Crystal  Case  Functional  Remark  Result
α-cristobalite SiO2(101) slab with single (Q3) silanols at a coverage of 4.9 nm⁻²  Sb atom (in C4H9O2Sb; bonded to 2 O, and to O of the surface) of the adsorbed product of the step O-Sb(OEt)2* + H → O-Sb(OEt)(OCHMe)* + H2 (earlier: Sb(OEt)3 binds at O-H and loses OEt as EtOH), coverage 0.61 per nm²  r²SCAN ΔSCF on r²SCAN+rVV10 geometries  not checked against measurements; the product may have lower forms; less sure, as electrons probably drifted into a level that the hole pulls down  core-level Sb 3d5/2 binding-energy shift (relative to Sb bonded to 3 O in gaseous Sb(OEt)3) 0.16 eV; final-state (screening) part of the Sb 3d5/2 shift (relative to Sb bonded to 3 O in gaseous Sb(OEt)3) -0.77 eV
hydroxyl-covered monoclinic HfO2(-111) with OH densities of 2.3 nm⁻² (terminal) and 2.3 nm⁻² (bridging)  Sb atom (in C4H12N2Sb; bonded to 2 N, and to O of the surface) of the adsorbed product of the step O-H* + Sb(NMe2)3 → O-Sb(NMe2)2* + HNMe2, coverage 0.76 per nm²  r²SCAN ΔSCF on r²SCAN+rVV10 geometries  not checked against measurements; the product may have lower forms; less sure, as electrons probably drifted into a level that the hole pulls down  core-level Sb 3d5/2 binding-energy shift (relative to Sb bonded to 3 N in gaseous Sb(NMe2)3) 0.55 eV; final-state (screening) part of the Sb 3d5/2 shift (relative to Sb bonded to 3 N in gaseous Sb(NMe2)3) -1.02 eV